Calculated properties

Al4TeSe2S in Pm, no. 6 by HSE06+D3(BJ) -> ΔH_f -0.73 eV per atom
SnInCu2Pt2 in I4mm, no. 107 by GGA-PBEsol -> ΔH_f -0.31 eV per atom
In4Cu in Pm-3m, no. 221 by r²SCAN -> ΔH_f 0.13 eV per atom
HfTeH2 in R3m, no. 160 by RPA@r2SCAN -> ΔH_f -0.54 eV per atom